Simulation summary

| compound | symmetry | case | method | remark | result |
|---|---|---|---|---|---|
| amorphous InGaZnO_x (In/Ga/Zn molar ratio 10/1/1) | - | In atom (bonded to 6 O; 3.69 Å from the defect) at interstitial H (charge -1; as a hydroxyl; nearest metals In at 2.6 Å, Ga at 2.7 Å, In at 2.7 Å, In at 3.1 Å and Zn at 3.2 Å) | HSE06 on r2SCAN geometries | such values missed their lab check, which had only other elements; a learned potential made the glass; metals trap two of the electrons, and in HSE06 such forms are almost never as stable as charge +1; includes a lasting rearrangement of the glass | quadrupole coupling C_Q of ¹¹⁵In 132 MHz |
| a free-standing (110) film of 8 cation layers cut from polar orthorhombic (Pca21) HfO2 | - | polar axis c, with 1 × (O replaced by NH) on each face per 36 Å² cell | HSE06 on r2SCAN+rVV10 geometries | not checked against measurements; sensitive to the arrangement of H; the k-mesh can miss a band edge | ionisation energy (mean of both faces) 6.09 eV; electron affinity (mean of both faces) 1.31 eV; calculated band gap (counting any surface states) 4.78 eV |
| CCHNC* dissociation into CHC* and CN* on Ni(111) | - | - | rev-vdW-DF2 | this method missed its lab check | activation barrier from the adsorbed reactant 1.13 eV |
| a-InGaZnO4 (cooling rate 270 K/ps) | - | O atom (neighbours Ga at 1.82 Å (which has 3 O), Ga at 1.83 Å (4 O), Zn at 2.02 Å (5 O); 2.79 Å from the defect) at an O vacancy (charge +1; the missing O was bonded to 1 Ga and 2 Zn; nearest metals Ga at 1.6 Å, Zn at 2.0 Å, Zn at 2.4 Å, Ga at 2.7 Å and Ga at 2.7 Å) | HSE06 on r2SCAN geometries | not checked against measurements; a learned potential made the glass; this form is never the stable one in HSE06 | isotropic ¹⁷O hyperfine coupling -65.9 MHz; principal ¹⁷O hyperfine value (smallest in size) -57.2 MHz; principal ¹⁷O hyperfine value (middle in size) -57.8 MHz; principal ¹⁷O hyperfine value (largest in size) -82.6 MHz |
| substitutional Nb at the Co site 3.8 Å below the Si-terminated CoSi2(111) surface | - | optimized geometry has Nb off its nominal site | rev-vdW-DF2 | - | height of Nb above the clean surface's top atoms -2.91 Å; displacement of Nb from the lattice site 0.87 Å; distance from Nb to the nearest Si 2.47 Å; Bader charge of Nb 0.73 e; largest displacement of a host atom 1.15 Å |
| wurtzite gallium(III) nitride | P6_3mc | cobalt replacing gallium (Co_Ga), charge -1, spin 3/2, about C3v symmetry, nucleus: N with 4 Ga at 1.93 to 1.96 Å, 4.92 Å from the atom with the most spin, mean of 6 alike | hybrid DFT (HSE06) | - | net p spin on the atom (in its PAW sphere) 0.002 electrons |
| amorphous SiO2 with 4.1 OH per nm², carrying the product of O-H* + MoCl5 → O-MoCl4* + HCl | - | reaction MoCl4* + H2 → MoHCl3* + HCl, 1.45 nm² cell | optB88-vdW//r2SCAN+rVV10 | not checked against measurements; from a constrained structure, not a true saddle; one patch of a glass that a learned potential made; the precursor's own reaction is doubtful; the slab has a lower form | transition-state energy (relative to the separated reactants) 0.95 eV |
| the aqueous cleavage of the Si-O bond of Si(OH)2F-OSi(OH)3 (a cluster model of SiO2) by water (helped by ethylenediamine) | - | 3 further explicit waters, etchant at 1 mol/L, an alternative to the lowest path found, associative path | LC-ωPBE-D3(BJ)/SMD//B3LYP-D4 | this method missed its lab check | Gibbs energy barrier at 25 °C (largest rise from the reactants or any minimum reached first) 45.8 kJ/mol |
| RuF5* + Al* → RuF4* + AlF* step on the (0001) surface of Ru | - | - | RPBE//rev-vdW-DF2 | further bonds break past the saddle | activation barrier from the separately adsorbed reactants 0.15 eV |
| IrSi (iridium monosilicide) | Pnma | antisite disorder, S_LRO = 0.90, versus 1 for the ordered crystal and 0 for random site occupancy | r2SCAN on PBEsol geometries | a cell changed shape, which a film might not allow | density of states at the Fermi level 0.28 states/(eV atom); energy above the perfect crystal 0.107 eV/atom |
| one Mn atom on suspended single-layer 1H-WS2 with one O substituting for S on the upper side | - | - | r2SCAN+rVV10 | not checked against measurements; assumes that the spin changes freely | barrier to pass through the sheet from where it lands (from above) 3.76 eV; barrier to pass through the sheet from where it lands (from below) 3.32 eV |
| gas-phase dissociative electron attachment e⁻ + ZnMe(dmp) → ZnMe + dmp⁻ | - | dmp: 3-dimethylaminopropyl | B2GP-PLYP-D3(BJ)//ωB97X-D3(BJ) | not checked against measurements | thermochemical threshold energy at 0 K 3.37 eV |
| β-Si3N4(0001) with a mixed termination of 6.0 NH2 nm⁻² and 6.0 NH nm⁻² | - | etch step (*N)2(*NH)Si(OCH3) + HF(g) + H2O(g) → (*N)2(*NH)SiF + CH3OH(g) + H2O(g) (HF replacing OCH3, with H2O as the proton's relay), 1.50 nm² supercell | r2SCAN+rVV10 | - | highest occupied level of the slab (before the step, relative to vacuum) -4.30 eV; lowest unoccupied level of the slab (before the step, relative to vacuum) -0.53 eV; change in the cell's outward dipole (at the transition state, from the surface before the step) -0.23 e Å |
| (111) face of palladium with one oxygen atom incorporated substitutionally in its first atomic layer | - | optimized geometry has O off its nominal site | rev-vdW-DF2 | metastable, as the impurity lies lower away from the site | height of O above the clean surface's top atoms 1.07 Å; displacement of O from the lattice site 1.97 Å; distance from O to the nearest Pd 1.90 Å; Bader charge of O -0.62 e; largest displacement of a host atom 0.07 Å |
| P21/c monoclinic phase of Hf0.5Zr0.5O2 with Ti dopants occupying 6.25% of cation sites | - | εxx = εyy = -1% referred to the polar phase's (001) plane, this phase's own lowest-energy orientation, one SQS realization, Hf15Zr15Ti2O64 | HSE06 on r2SCAN+rVV10 geometries | not checked against measurements | highest filled level relative to the polar Pca21 film's (aligned at the anions) -0.08 eV; lowest empty level relative to the polar Pca21 film's (aligned at the anions) 0.00 eV |
| clean monoclinic ZrO2(-111) surface | - | F atom (bonded to Zr of the surface) of reacted HF (split into F (on Zr) and H (on O)), θ = 0.75 nm⁻² | r2SCAN ΔSCF on r2SCAN+rVV10 geometries | its lab check passed, but had no case like this; other products may be lower | core-level F 1s binding energy (from the vacuum level of the adsorbate-free surface, calibrated to one measured line) 689.01 eV |
| MoO2Cl2 on bare tetragonal rutile TiO2(110) | - | intact molecule, surface coverage 0.87 nm^-2 | r2SCAN+rVV10 | at best metastable, as a reacted form is lower in r2SCAN+rVV10 | deformation energy of the surface 2.54 eV; deformation energy of the adsorbate 2.62 eV; interaction energy of the deformed adsorbate and surface -6.67 eV; nonlocal dispersion term of the adsorption energy -0.44 eV; zero-point energy change on adsorption 0.03 eV; highest harmonic wavenumber of the adsorbate 1046 cm-1 |
| amorphous Ga-Zn-O with Ga:Zn = 1:5 | - | Zn atom (bonded to 4 O at 1.90 to 2.06 Å) (the higher in coupling of 2 such), melt-quench model no. 1, without defects | LAK on r2SCAN geometries | such values missed their lab check; a learned potential made the glass | quadrupole coupling C_Q of ⁶⁷Zn 28.0 MHz |
| Mg→Ru substitution (Mg in place of Ru) at the Σ3 (112)[1-10] symmetric tilt GB in CsCl-structure RuAl | - | X_Ru substitutional at the GB, distance to GB plane 1.3 Å, one X atom per 0.87 nm² | DFT (r2SCAN) | not checked against measurements; the host has moments that may be an artifact | segregation energy from a substitutional site in bulk RuAl (negative if bound) -0.42 eV |
| c-indium sesquioxide | - | vacant indium site (Va_In), In site with O coordination number 6 and average bond distance 2.19 Å, supercell moment 1 μB for charge 0, 0 μB for charge -1 | HISS | one charge is never the lowest (negative U); the host also self-traps holes; such barriers missed their lab check, and real ones can be far lower | classical capture barrier from the configuration-coordinate curves (hole capture at charge -1) 0.21 eV; Marcus capture barrier (hole capture at charge -1) 0.16 eV |
| decomposition of adsorbed Ti(CH3CH(CH3)OH)(NH) to adsorbed Ti(NH) and CH3CH(CH3)OH species on the N/Ti-terminated (100) surface of TiN | - | - | harmonic transition-state theory on r2SCAN+rVV10//rev-vdW-DF2 | the same calculation in rev-vdW-DF2 missed its lab check on barriers | log10 of the forward rate constant in s⁻¹ (200 °C) 3.1; log10 of the forward rate constant in s⁻¹ (300 °C) 4.9; log10 of the forward rate constant in s⁻¹ (400 °C) 6.2; log10 of the backward rate constant in s⁻¹ (300 °C, per site at unit coverages) 11.2 |
| asymmetric 35.4° Σ27 (1 -4 1)/(-11 -4 5) CSL boundary containing Al in place of Ni in CsCl-type NiAl | - | lowest-energy of the configurations sampled, 3.83 antisite atoms nm⁻² | DFT (r2SCAN) | not checked against measurements | segregation energy from a substitutional site in bulk NiAl (negative if bound) (mean per antisite atom) -1.43 eV |
| amorphous Al2O3 with 7.2 OH per nm² | - | reaction [C6H6N]* + W(CO)6 → [C6H6N]W(CO)5* + CO at a full inhibitor layer of aniline (bound by aniline + OH* → C6H6N* + H2O; 4.5 per nm²), less one molecule per cell,, 1.11 nm² cell, gas at 10 Pa | transition-state theory on HSE06-D3(BJ)//r2SCAN+rVV10 | not checked against measurements; one patch of a glass that a learned potential made; the slab has a lower form; with estimated vibrations | log10 of the net rate per site in s⁻¹, ignoring competing reactions (150 °C) -18.0; log10 of the net rate per site in s⁻¹, ignoring competing reactions (250 °C) -14.7; log10 of the net rate per site in s⁻¹, ignoring competing reactions (350 °C) -12.4 |
| step from cyclo[C(CHCH)CHCHCHCH]* and O* (initial state) to cyclo[C(CHCH)CCHCHCH]* and OH* (final state) on the Rh(211) facet | - | - | rev-vdW-DF2 | this method missed its lab check | activation barrier from the separately adsorbed reactants 0.98 eV |